Simulation summary

formula & space group & method & remark & result \\
\hline
dysprosium cobalt silicide (DyCoSi) & Pnma & r²SCAN & - & mean net atomic charge of Dy from Bader analysis 1.44 e; mean net atomic charge of Co from Bader analysis -0.66 e; mean net atomic charge of Si from Bader analysis -0.78 e \\
lanthanum gallium silicide (La$_{3}$Ga$_{3}$Si) & Imm2 & r²SCAN & metallic, and in good metals electrons carry most of the heat & ratio of bulk modulus to shear modulus 1.43; longitudinal speed of sound 4.38 km s⁻¹; transverse sound velocity 2.64 km s⁻¹; mean acoustic wave velocity 2.91 km s⁻¹; Θ$_{D}$ 294 K; glass limit of κ$_{lat}$ 0.62 W/m-K \\